formula; symmetry; functional; result
tetragonal Be₁₀P₂Se₇; P4₂/nmc; r2SCAN+rVV10; average volume per atom 16.0 Å³ per atom
orthorhombic potassium cyanate; Ima2; HSE06 hybrid DFT; calculated band-gap energy 6.49 eV